First-principles data

We ran r2SCAN+SOC on Pd3Zn (R-3m) and found that its mean density of states in a window of roughly ±0.4 eV centred on EF is 0.829 states/eV per atom.
When MgNi2AuN (P4/mmm) is calculated with PBEsol, the mean density of states in a window of roughly ±0.4 eV centred on EF is 0.665 states/eV per atom.
When Sr3AgPd2Zn3Ga3 (Cm) is calculated with vdW-DF2, the mean density of states in a window of roughly ±0.4 eV centred on EF is 0.553 states/eV per atom.
We ran LDA on V6Mo3MnCr2 (Cmmm) (+2.4% uniaxial strain along [010], other dimensions held) and found that its mean density of states in a window of roughly ±0.4 eV centred on EF is 0.821 states/eV per atom.
We ran r2SCAN+rVV10 on Mg2PtAuGa (C2/c) and found that its mean density of states in a window of roughly ±0.4 eV centred on EF is 0.294 states/eV per atom.
We ran MS-B86bl on Ti6Mo2Cu3Ni (I4mm) and found that its mean density of states in a window of roughly ±0.4 eV centred on EF is 1.074 states/eV per atom.
We ran PBEsol on Ba3SrPt4Ni4 (Pmm2) and found that its mean density of states in a window of roughly ±0.4 eV centred on EF is 0.595 states/eV per atom, its modulus of rigidity (Hill average) is 38.77 GPa, its E_VRH is 103.6 GPa, its maximum zone-centre vibrational frequency of the computational cell is 188.5 1/cm, its formation energy referenced to the Imma phases of SrPtNi and BaPtNi is 6.129 meV atom⁻¹ and its isotropic Poisson ratio (VRH) is 0.336.
When Cs2NbF4 (I4/mmm) (on the lattice of Cs2VF4) is calculated with PBEsol, the mean density of states in a window of roughly ±0.4 eV centred on EF is 0.662 states/eV per atom and the maximum zone-centre vibrational frequency of the computational cell is 521.2 1/cm.
We ran PBEsol on B2Al4N5As (P3m1) and found that its mean density of states in a window of roughly ±0.4 eV centred on EF is 0.076 states/eV per atom.
When Hf2SnTe3H6 (Cm) is calculated with TM, the mean density of states in a window of roughly ±0.4 eV centred on EF is 0.326 states/eV per atom.
When Ba9Te2Se (C2/m) is calculated with BEEF-vdW, the mean density of states in a window of roughly ±0.4 eV centred on EF is 1.344 states/eV per atom.
We ran SCAN on MgRuO4 (Pnc2) (+0.8% biaxial strain in the (001) plane) and found that its mean density of states in a window of roughly ±0.4 eV centred on EF is 0.621 states/eV per atom.
We ran r2SCAN on Pd9AlIn2 (Immm) and found that its mean density of states in a window of roughly ±0.4 eV centred on EF is 0.454 states/eV per atom, its maximum zone-centre vibrational frequency of the computational cell is 247.0 1/cm and its formation energy referenced to the I4/mmm phases of Pd3In and Pd3Al is 0.471 meV atom⁻¹.
When Y6Zn2Al3In (I4mm) is calculated with LDA, the mean density of states in a window of roughly ±0.4 eV centred on EF is 0.608 states/eV per atom.
When Mo2N (Pmmn) is calculated with LAK, the mean density of states in a window of roughly ±0.4 eV centred on EF is 0.368 states/eV per atom.
We ran PBEsol on W2AlGaS8 (Cm) (+2.25% shear strain between [010] and [100]) and found that its mean density of states in a window of roughly ±0.4 eV centred on EF is 0.191 states/eV per atom, its E(ε) − E(0) is 1.351 meV atom⁻¹ and its tangential stress is 1.068 GPa.